Q: What does optB88-vdW give for the point defect Ti_{Zr} in beta-ZrSi (1/12 substitution) (remark: doubtful: it includes the strain energy of another functional's geometry)?
A: The substitution energy is 0.60 eV.

Q: What does DFT (r2SCAN) give for the point defect In_{Ga} in Sr3Ga3Si2SbO14 (#150) (1/6 substitution)?
A: The substitution energy is 1.19 eV.

Task: estimate the DFT (PBEsol) result for the point defect Cd_{Sc} in RbScGeBr6 (#149) (1/6 substitution).
Answer: substitution energy 4.75 eV

Task: estimate the PET-OMat-S (machine-learned potential) result for the point defect Cu_{Mn} in MnFe3N4 (#121) (1/4 substitution).
Answer: substitution energy 2.06 eV

Task: estimate the DFT (LDA) result for Cu substituting for Ag (12-fold site) in Sr2Pt5Ag5 (Pmmm) (1 in 10) (remark: doubtful: it includes the strain energy of another functional's geometry).
Answer: substitution energy 0.02 eV

Q: What does DFT (r2SCAN) give for the point defect Mo_{Ga} in chalcopyrite CuGaTe2 (1/10 substitution)?
A: The substitution energy is 2.43 eV.

Task: estimate the PET-OMat-S (machine-learned potential) result for the point defect In_{Hg} in Na3HgF6 (#146) (1/4 substitution).
Answer: substitution energy -5.99 eV

Task: estimate the DFT (PBEsol) result for the point defect Ga_{In} in BaCu2InS4 (#121) (1/4 substitution).
Answer: substitution energy -0.41 eV

Task: estimate the DFT (PBEsol) result for the point defect P_{N} in a sheet of HfNAt (1/8 substitution).
Answer: substitution energy 3.06 eV

Q: What does AM05 give for S substituting for O (next to 1 Mn and 2 Ti) in TiMnO4 (P21/c) (1 in 24) (remark: doubtful: it includes the strain energy of another functional's geometry)?
A: The substitution energy is 4.34 eV.

Q: What does r2SCAN+rVV10 give for the point defect As_{Se} (next to 3 Zr) in ZrSn3S6Se2 (#156) (1/6 substitution)?
A: The substitution energy is 2.48 eV.

Task: estimate the DFT (PBEsol) result for the point defect Hf_{Sc} (8-fold site) in Sc5Ge3 (#193) (1/20 substitution).
Answer: substitution energy 0.39 eV

Q: What does r2SCAN+rVV10 give for the point defect C_{B} in Co21Ga2B6 (#225) (1/6 substitution)?
A: The substitution energy is 1.03 eV.

Task: estimate the DFT (r2SCAN) result for the point defect Eu_{Ba} in Ba2ScRuO6 (#225) (1/6 substitution) (remark: not the ground state; doubtful: it includes the strain energy of another functional's geometry).
Answer: substitution energy -0.20 eV

Task: estimate the DFT (r2SCAN) result for the point defect Co_{Ti} in TiAl2 (#141) (1/8 substitution) (remark: doubtful).
Answer: substitution energy 1.43 eV

Q: What does BEEF-vdW give for the point defect Nb_{Hf} in HfSb (#198) (1/16 substitution) (remark: doubtful: it includes the strain energy of another functional's geometry)?
A: The substitution energy is 0.63 eV.

Q: What does DFT (PBEsol) give for P substituting for Se (next to 6 Pb) in Pb3SnS2Se2 (Pmm2) (1 in 8)?
A: The substitution energy is 1.58 eV.

Task: estimate the hybrid DFT (HSE06) result for the point defect I_{Te} (site 2 of 2) in Ge6SSe3Te2 (#156) (1/6 substitution) (remark: doubtful: it includes the strain energy of another functional's geometry).
Answer: substitution energy 1.08 eV

Task: estimate the vdW-DF-cx result for the point defect Ta_{Ir} (13-fold site) in Ir3Si (#140) (1/24 substitution) (remark: doubtful: it includes the strain energy of another functional's geometry).
Answer: substitution energy -1.03 eV

Task: estimate the hybrid DFT (HSE06) result for the point defect La_{Sc} in Sc2TiRh5B2 (#127) (1/8 substitution).
Answer: substitution energy 2.13 eV

Q: What does r2SCAN+SOC give for the point defect As_{Se} (6-fold site) in BaCu4Se3 (#63) (1/12 substitution) (remark: doubtful: it includes the strain energy of another functional's geometry)?
A: The substitution energy is 0.68 eV.

Task: estimate the PET-OMat-S+D3(BJ) (machine-learned potential) result for the point defect Ga_{Cd} (site 4 of 4) in MgCd2S3 (#156) (1/12 substitution).
Answer: substitution energy 0.35 eV

Task: estimate the DFT (LDA) result for In substituting for Sn in Cu2ZnSnSSe3 (P1) (1 in 4) (remark: doubtful: it includes the strain energy of another functional's geometry).
Answer: substitution energy -0.42 eV

Task: estimate the PET-OMat-S (machine-learned potential) result for the point defect Ta_{Pt} in PtTe (#166) (1/14 substitution) (remark: doubtful: it includes the strain energy of another functional's geometry).
Answer: substitution energy 0.51 eV